First-principles data

At the r²SCAN level, a dilute solid solution of calcium in Ti3NbN4 (space group Pm-3m, cubic) shows a Ca solution energy E_sol of -1.30 eV, a solution energy of Ca referenced to its chemical potential at saturation of 0.57 eV and a Ca solute misfit volume ΔV of 4.6 Å^3.

According to r²SCAN, a dilute solid solution of calcium in Ti4MoC5 (space group R-3m, rhombohedral) has a Ca solution energy E_sol of 1.77 eV, a solution energy of Ca referenced to its chemical potential at saturation of 2.24 eV and a Ca solute misfit volume ΔV of 6.6 Å^3.

According to r²SCAN, a dilute Ca solute in Mo3Si4 (space group I4/mmm) has a Ca solution energy E_sol of 2.74 eV, a solution energy of Ca referenced to its chemical potential at saturation of 3.41 eV and a Ca solute misfit volume ΔV of 11.9 Å^3.

At the r²SCAN level, a dilute solid solution of calcium in YZrN2 (space group R-3m, rhombohedral) shows a Ca solution energy E_sol of -1.88 eV, a solution energy of Ca referenced to its chemical potential at saturation of -0.11 eV and a Ca solute misfit volume ΔV of -0.2 Å^3.

At the r²SCAN level, a dilute Ca solute in HfZr3C4 (space group Pm-3m) shows a Ca solution energy E_sol of 2.20 eV, a solution energy of Ca referenced to its chemical potential at saturation of 2.66 eV and a Ca solute misfit volume ΔV of 5.7 Å^3.

According to r²SCAN, a dilute solid solution of calcium in NiIr3 (space group I4/mmm, tetragonal) has a Ca solution energy E_sol of 1.14 eV, a solution energy of Ca referenced to its chemical potential at saturation of 2.77 eV and a Ca solute misfit volume ΔV of 7.6 Å^3.

According to r²SCAN, a dilute Ca solute in Co3Pd (space group P63/mmc) has a Ca solution energy E_sol of 1.79 eV, a solution energy of Ca referenced to its chemical potential at saturation of 3.96 eV and a Ca solute misfit volume ΔV of 13.4 Å^3.

At the r²SCAN level, a dilute solid solution of calcium in Nb3C (space group Pmmn, orthorhombic) shows a Ca solution energy E_sol of 2.22 eV, a solution energy of Ca referenced to its chemical potential at saturation of 2.22 eV and a Ca solute misfit volume ΔV of 7.4 Å^3.